Calculations on an extra Y atom in amorphous ZrO2 (charge +3, mean over cells) with DFT-r2SCAN (remark: a learned potential made the glass) yield a Bader net charge q$_B$ of Y at the top of the migration barrier of 2.19 e, a transition-state total magnetic moment for migration of 0.0 μ_B, a closest-atom distance from Y in the transition-state configuration for migration of 2.10 Å and a glass strain energy at the top of the migration barrier of 7.13 eV.
Calculations on the point defect $\mathrm{Ge_{La}}$ in A-type lanthanum oxide (total magnetization (μB): 1 for q = 0, 0 for q = -1, metastable minimum for q = -1) with DFT-HSE06 (remark: one charge is never the lowest (negative U); the host also self-traps holes; such energies were too low in their lab check) yield a vertical emission energy for radiative hole capture at charge state -1 of 1.14 eV and a vertical photoionization energy for hole emission from charge state 0 of 4.62 eV.